Computed values

InTe (#194)
functional: r2SCAN+D3(BJ)
electron band mass: 0.28 m_0
experimental value: InTe (tetragonal, I4/mcm): electron mass 0.09 m_e

Sn3SSe5 (#8)
functional: r2SCAN+D3(BJ)
electron band mass: 0.34 m_0

Cs3Rb2Ca2As3 (#44)
functional: AM05
remark: doubtful: the gap is so narrow that the bands may be inverted
electron band mass: 0.18 m_0

Al4SbAs3 (#215)
functional: revPBE
electron band mass: 0.14 m_0

As4S2Se2Br3Cl (#6)
functional: PBE+D3(BJ)
electron band mass: 0.35 m_0

In2SeS (P63mc)
functional: rVV10
remark: doubtful: the gap is so narrow that the bands may be inverted
electron band mass: 0.07 m_0

HfZrSe4 (#11), ultrathin sheet, 2-layer slab
functional: PBE+D3(BJ)
remark: doubtful
electron band mass: 0.35 m_0

Sr2H2BrCl (#99)
functional: WC
electron band mass: 0.55 m_0

SnGeSi4 (#20)
functional: AM05
electron band mass: 0.27 m_0

ScInN2 (#12)
functional: LDA
electron band mass: 0.45 m_0

MgZn3SnSiO8 (#160)
functional: r2SCAN+D3(BJ)-ATM
electron band mass: 0.29 m_0

SrPbZrTiO6 (#25)
functional: PBE
remark: doubtful
electron band mass: 0.83 m_0

Li2ZnGeO4 (#12)
functional: PBEsol
electron band mass: 0.40 m_0

Al5In3Ga2As10 (Pm)
functional: PBEsol
electron band mass: 0.05 m_0

YBiI6 (#146)
functional: PBE+D3(BJ)
electron band mass: 2.01 m_0

MgGe5O6 (#25)
functional: rVV10
electron band mass: 0.50 m_0

Al3Ga2AsSb4 (#8)
functional: PBE
electron band mass: 0.05 m_0

Li3InCo2O6 (#12)
functional: revPBE
electron band mass: 1.85 m_0

Sn2SSe3 (#12), ultrathin sheet, number of layers: 1
functional: PBE+D3(BJ)
remark: doubtful
electron band mass: 0.33 m_0

SnPS3 (#148), ultrathin sheet, number of layers: 1
functional: r2SCAN+rVV10
electron band mass: 0.78 m_0

Sr2HfTiO6 (#87)
functional: mBJ
remark: doubtful
electron band mass: 1.12 m_0

In2AlP2As (#156)
functional: RPBE
electron band mass: 0.09 m_0

HfGeSi4N8 (Pm)
functional: PBEsol
electron band mass: 0.57 m_0

InGaS2 (#186), ultrathin sheet, number of layers: 1
functional: optB88-vdW
electron band mass: 0.21 m_0

ScGe2SbS5 (#156)
functional: optB88-vdW
remark: doubtful
electron band mass: 0.84 m_0

SrZrO2 (#160)
functional: r2SCAN
electron band mass: 1.04 m_0

InSe (#160), ultrathin sheet, 2-layer slab
functional: optB88-vdW
electron band mass: 0.15 m_0

poitevinite (H2CuSO5), ultrathin sheet, 2-layer slab
functional: PBE+D3(BJ)
remark: doubtful
electron band mass: 2.98 m_0

Pb4HfZrSn2O12 (Amm2)
functional: AM05
electron band mass: 0.45 m_0

In2Ga3AsN4 (#1)
functional: PBEsol
remark: doubtful: the gap is so narrow that the bands may be inverted
electron band mass: 0.03 m_0

LaScBiAlO6 (#146)
functional: revPBE
electron band mass: 1.16 m_0

Sc2GaAlN4 (#6)
functional: PBE
electron band mass: 0.53 m_0